DFT results

Cu₄LaP₃ in P4/nmm | DFT-r2SCAN | electron–phonon coupling constant times mean square phonon energy: 121 meV² | logarithmic moment ω_log of the Eliashberg spectral function at the r2SCAN level, after any spin-orbit correction: 17.2 meV
L12 AgCu₃ in Pm-3m | DFT-r2SCAN | electron–phonon coupling constant times mean square phonon energy: 46 meV² | logarithmic moment ω_log of the Eliashberg spectral function at the r2SCAN level, after any spin-orbit correction: 15.0 meV